Simulation summary

We ran RPBE//rev-vdW-DF2 on the bond-breaking step MoF6* → MoF5* + F* on boron-precovered molybdenum (110), 23.2 B nm⁻² (1.12 nm² cell) (remark: only an estimate, as no saddle converged; the clean surface's value is doubtful) and found that its change in apparent activation energy relative to the clean surface, both measured from the gas phase is 0.96 eV.
We ran r²SCAN+rVV10//rev-vdW-DF2 on the reaction Ir(acac)3* → Ir(acac)2* + acac* on Ir(111) precovered with 3.7 NH per nm² (1.61 nm² cell, acac: acetylacetonate) (remark: the same calculation in rev-vdW-DF2 missed its lab check on clean surfaces' barriers; the search may have missed a lower arrangement of the layer; the clean surface was searched harder than the layer; it binds differently on the clean surface; the clean surface's value is doubtful) and found that its change in apparent activation energy relative to the clean surface, both measured from the gas phase is 1.09 eV.
We ran RPBE//rev-vdW-DF2 on RhCl(CO)* → RhCl* + CO* on Rh(111) precovered with 7.9 O atoms/nm² (1.01 nm² cell) (remark: the barrier may be too high, as the path starts above the reactants' lowest state; the layer rearranges into a higher form than its reference, and a lower one may exist; the search may have missed a lower arrangement of the layer) and found that its change in apparent activation energy relative to the clean surface, both measured from the gas phase is 2.34 eV.
We ran rev-vdW-DF2 on the reaction TiBr4* → TiBr3* + Br* on Si-terminated C54-TiSi2(111) precovered with 8.8 Br per nm² (1.36 nm² cell) (remark: this method missed its lab check on clean surfaces' barriers; the layer has a lower arrangement that the search missed; the barrier may be too high, as the path starts above the reactants' lowest state; the surface itself rearranges; the layer rearranges into a higher form than its reference, and a lower one may exist; the search may have missed a lower arrangement of the layer; may include a further rebuilding of the surface; the layer is metastable; DFT didn't follow the whole path; it binds differently on the clean surface) and found that its change in apparent activation energy relative to the clean surface, both measured from the gas phase is 2.99 eV.
We ran rev-vdW-DF2 on the elementary step CH3CH2I* → CH2CH2I* + H* on CH3-covered Ru(0001) with 5.9 preadsorbed CH3 per nm² (1.02 nm² cell) (remark: this method missed its lab check on clean surfaces' barriers; the saddle is mainly another motion than the bond's breaking; the clean surface's value is doubtful; further bonds break past the saddle; the top lies below the separated reactants or products) and found that its change in apparent activation energy relative to the clean surface, both measured from the gas phase is 0.50 eV.
We ran RPBE//rev-vdW-DF2 on the reaction Ni(acac)2* → Ni(acac)* + acac* on Al/Ni-terminated NiAl(110) precovered with 12.2 Al per nm² (1.64 nm² cell, acac: acetylacetonate) (remark: the barrier may be far too high, as the path may not begin at the reactant's lowest pose; the saddle has no imaginary mode on a rigid slab; the saddle is mainly another motion than the bond's breaking; it binds differently on the clean surface; the clean surface's value is doubtful; the top lies below the separated reactants or products) and found that its change in apparent activation energy relative to the clean surface, both measured from the gas phase is -0.72 eV.
We ran RPBE//rev-vdW-DF2 on the reaction AlH(CH3)2* → Al(CH3)2* + H* on Al-terminated θ-CuAl2(001) precovered with 2.2 acac per nm² (1.83 nm² cell, acac: acetylacetonate) (remark: the layer has a lower arrangement that the search missed; the surface itself rearranges; counts from the reactant's rearranged layer; the clean surface's cell may differ in width) and found that its change in apparent activation energy relative to the clean surface, both measured from the gas phase is 0.67 eV.
When Si2H6* → SiH3SiH2* + H* on Si-precovered Ni/Si-terminated NiSi(111) (2.6 Si/nm²) (1.16 nm² cell) is calculated with r²SCAN+rVV10//rev-vdW-DF2 (remark: the same calculation in rev-vdW-DF2 missed its lab check on clean surfaces' barriers; it binds differently on the clean surface; the clean surface's value is doubtful), the change in apparent activation energy relative to the clean surface, both measured from the gas phase is 0.54 eV.
We ran r²SCAN+rVV10//rev-vdW-DF2 on the reaction Si2H6* → SiH3SiH2* + H* on Si-terminated CoSi2(111) precovered with 5.4 SiCl per nm² (1.12 nm² cell) (remark: the same calculation in rev-vdW-DF2 missed its lab check on clean surfaces' barriers; the clean surface's value is doubtful; it binds differently on the clean surface) and found that its change in apparent activation energy relative to the clean surface, both measured from the gas phase is 0.89 eV.